PBEsol+U gives Na2HgMnCl6 (R3) (no spin) (remark: doubtful: it includes the strain energy of another functional's geometry) an energy relative to the ferromagnetic start of 5109 meV per Mn atom.
DFT (LDA) predicts that Mn5SeTe4 (I-4m2) (no spin) (remark: doubtful: it includes the strain energy of another functional's geometry) has an energy relative to the ferromagnetic start of 241.8 meV per Mn atom.
r²SCAN-L gives Mn₂AlSi (I4/mmm) (spin polarisation off) (remark: doubtful: it includes the strain energy of another functional's geometry) an energy relative to the ferromagnetic start of 353.9 meV per Mn atom.
RPA@PBEsol predicts that Mn₂Ga₂Si (P-3m1) (spin polarisation off) (remark: doubtful: it includes the strain energy of another functional's geometry) has an energy relative to the ferromagnetic start of 174.3 meV per Mn atom.
optB88-vdW gives MnSnS3 (P21/m) (spins alternating (010) planes) (remark: doubtful: it includes the strain energy of another functional's geometry) an energy relative to the ferromagnetic start of -56.71 meV per Mn atom.
DFT (r2SCAN) gives BaMnCO₃F₂ (P6₃/m) (spin polarisation off) an energy relative to the ferromagnetic start of 4023 meV per Mn atom.
rMS-RPBEl gives Mg₂MnCl₆ (C2/m) (antiferromagnetic order between adjacent (110) planes) (remark: doubtful: it includes the strain energy of another functional's geometry) an energy relative to the ferromagnetic start of -1.69 meV per Mn atom.
DFT (r2SCAN) predicts that Na₂MnF₆ (P-31m) (spin polarisation off) has an energy relative to the ferromagnetic start of 3029 meV per Mn atom.
DFT (LDA) predicts that MnNb₂S₄Se₂ (P3m1) (spin polarisation off) (remark: doubtful: it includes the strain energy of another functional's geometry) has an energy relative to the ferromagnetic start of -135.9 meV per Mn atom.
optB88-vdW predicts that Sc₄Mn₄PbSi₃ (I4mm) (antiferromagnetic order between adjacent (101) planes) (remark: doubtful: it includes the strain energy of another functional's geometry) has an energy relative to the ferromagnetic start of -5.66 meV per Mn atom.
LDA+SOC predicts that NbMn₂Ga (Fm-3m) (antiferromagnetic order between adjacent (110) planes) (remark: doubtful: it includes the strain energy of another functional's geometry) has an energy relative to the ferromagnetic start of 39.22 meV per Mn atom.
optB86b-vdW predicts that MnAl (Imma) (spin polarisation off) (remark: doubtful: it includes the strain energy of another functional's geometry) has an energy relative to the ferromagnetic start of 115.7 meV per Mn atom.
MS-B86bl predicts that Hf₂Mn₄Al₃ (P-3m1) (antiferromagnetic order between adjacent (11-20) planes) (remark: doubtful: it includes the strain energy of another functional's geometry) has an energy relative to the ferromagnetic start of 28.29 meV per Mn atom.
DFT (LDA) gives Mn₂Hf₂CSi₂ (I4/mmm) (spin polarisation off) (remark: doubtful: it includes the strain energy of another functional's geometry) an energy relative to the ferromagnetic start of 23.19 meV per Mn atom.
rVV10 predicts that BaMn₂Ge₂ (I4/mmm) (spin polarisation off) (remark: doubtful: it includes the strain energy of another functional's geometry) has an energy relative to the ferromagnetic start of 462.8 meV per Mn atom.
DFT (r2SCAN) predicts that Cd₃MnTe₄ (R3m) (spin polarisation off) has an energy relative to the ferromagnetic start of 3329 meV per Mn atom.
DFT (r2SCAN) predicts that Mn₂AlGaGe₂ (Imma) (spin polarisation off) (remark: doubtful: it includes the strain energy of another functional's geometry) has an energy relative to the ferromagnetic start of 558.5 meV per Mn atom.
DFT (PBEsol) gives MgMn2Hg2Te5 (Cm) (no spin) an energy relative to the ferromagnetic start of 1410 meV per Mn atom.
DFT (r2SCAN) gives Nb₂MnSe₄ (C2/m) (spin polarisation off) (remark: doubtful: it includes the strain energy of another functional's geometry) an energy relative to the ferromagnetic start of 2042 meV per Mn atom.
OFR2 predicts that MnF3 (Pm-3m) (no spin) (remark: doubtful: it includes the strain energy of another functional's geometry) has an energy relative to the ferromagnetic start of 1847 meV per Mn atom.
DFT (LDA) predicts that ScMn₆Al₂Ge₄ (P-6m2) (spin polarisation off) (remark: doubtful: it includes the strain energy of another functional's geometry) has an energy relative to the ferromagnetic start of 8.57 meV per Mn atom.
RPA@PBEsol predicts that HfMnGaC (P-6m2) (no spin) (remark: doubtful: it includes the strain energy of another functional's geometry) has an energy relative to the ferromagnetic start of 141.6 meV per Mn atom.
DFT (PBEsol) gives MnPd₈ (I4/mmm) (antiferromagnetic order between adjacent (101) planes) (remark: doubtful) an energy relative to the ferromagnetic start of -25.20 meV per Mn atom.
MS-PBEl gives TaMn₂S₆ (C2/m) (spin polarisation off) (remark: doubtful: it includes the strain energy of another functional's geometry) an energy relative to the ferromagnetic start of 1210 meV per Mn atom.
BEEF-vdW gives MnNbO₃ (R-3c) (spin polarisation off) (remark: doubtful: it includes the strain energy of another functional's geometry) an energy relative to the ferromagnetic start of 2685 meV per Mn atom.
BEEF-vdW gives MnSnS₄ (P2/m) (spin polarisation off) (remark: doubtful: it includes the strain energy of another functional's geometry) an energy relative to the ferromagnetic start of 1231 meV per Mn atom.
MS0 predicts that Mn₂Pd₁₂BiSb (I4/mmm) (antiferromagnetic order between adjacent (101) planes) (remark: doubtful: it includes the strain energy of another functional's geometry) has an energy relative to the ferromagnetic start of 45.72 meV per Mn atom.
WC predicts that Mn₂Ge (P6₃/mmc) (spin polarisation off) (remark: doubtful: it includes the strain energy of another functional's geometry) has an energy relative to the ferromagnetic start of 238.6 meV per Mn atom.
DFT (r2SCAN) predicts that PbMn₂F₆ (P-31m) (spin polarisation off) has an energy relative to the ferromagnetic start of 3493 meV per Mn atom.
DFT (r2SCAN) predicts that MnAg₃Se₄ (I-42m) (antiferromagnetic order between adjacent (110) planes) (remark: doubtful: it includes the strain energy of another functional's geometry) has an energy relative to the ferromagnetic start of 127.2 meV per Mn atom.
DFT (PBEsol) gives K3MnCl5 (I4/mcm) (no spin) an energy relative to the ferromagnetic start of 3129 meV per Mn atom.
hybrid DFT (HSE06) gives InMnGaCl₆ (P312) (antiferromagnetic order between adjacent (10-10) planes) (remark: doubtful: it includes the strain energy of another functional's geometry) an energy relative to the ferromagnetic start of 1.34 meV per Mn atom.